DFT results

tetragonal Ba2TeO (P4/mmm, No. 123) by PET-OMAD-S (machine-learned potential) (remark: doubtful: the cell and its end members may not have kept one structure) => energy of mixing from BaO and BaTe in the Fm-3m structure 518.5 meV/atom